First-principles data

ZrSnTaSe4Te2 (space group Cm) by BEEF-vdW → volume 30 Å³/atom
Sr2ZnAl (space group No. 160) by DFT (PBEsol) → density of states within about 0.2 eV of the Fermi level 0.979 states/eV per atom, mean Fermi velocity 3.305 10⁵ m/s, shear modulus (Hill average) 10.36 GPa, Young's modulus (Hill average) 26.51 GPa, elastic constant C11 49.78 GPa, elastic constant C12 6.74 GPa
Al3P2As (space group P3m1), at 1 GPa by DFT (r2SCAN) → theoretical band gap 1.7 eV
AgGaGe5 (space group P4/mmm) by hybrid DFT (HSE06) → bulk modulus 69 GPa
ordered HfTe0.75Se0.25 (space group No. 5) by DFT (r2SCAN) → lowest optical phonon at the zone centre (negative if imaginary) 74.43 cm⁻¹
Ga3AlAs2Sb2 (space group No. 160), -1% axial strain in the [1-100] direction by GAM → volume 28 Å³/atom
Mn6InGaC2 (space group No. 225), +2% axial strain in the [001] direction by DFT (r2SCAN) → density 6.768 g/cm³, mean distance to the nearest neighbour 2.181 Å, shortest distance from C to its first shell of neighbours 2.005 Å, longest distance from C to its first shell of neighbours 2.053 Å, mean transverse strain -0.362 %
Ti3NbMoAl3 (space group No. 99) by DFT (PBEsol) → formation energy -0.2 eV/atom
Cd3Mg3S2Se4 (space group No. 156) by DFT (PBEsol) → elastic Debye temperature 216.2 K
NiAl (space group No. 59) by MEAM (force field) → energy relative to the CsCl type structure 99.11 meV/atom
Sn2Ge2RuP4 (space group No. 1) by SG4 → hole mass (harmonic mean over directions) 1.293 m_e, energy of mixing from Ge4RuP4 and Sn4RuP4 in the P1 structure 32.69 meV/atom
LiICl2 (space group No. 166) by hybrid DFT (HSE06) → formation energy -0.8 eV/atom
GaCl2Br (space group No. 12), at p = 1.5 GPa by rVV10 → theoretical smallest direct gap 3.107 eV
MgZnO2 (space group R-3m) by rigid-ion Morse (force field) → energy relative to the P4/mmm structure -2.31 meV/atom
Pb3ZnS2Te2 (space group No. 160) by hybrid DFT (HSE06) → volume 36 Å³/atom
Al3AsSb2 (space group No. 119), +3% axial strain in the [001] direction by DFT (PBEsol) → energy relative to the unstrained cell 4.401 meV/atom, uniaxial stress, positive in tension 1.816 GPa